| formula | case | theory | remark | E_form from 0.875 perovskite-type SrTiO₃ and 0.125 perovskite-type CaHfO₃ [meV per formula unit] |
|---|---|---|---|---|
| perovskite SrTiO3 with 1 Ca for Sr and 1 Hf for Ti in 8 formula units | one quasi-random cell, stress-free | r²SCAN+rVV10 | not checked against measurements; the perovskite cell's tilts and polarity may come from its cation order | 70.4 |